Computed values

- Rh3In4 (space group R-3m): HSE06 (remark: doubtful: it includes the strain energy of another functional's geometry) formation energy -0.60 eV per atom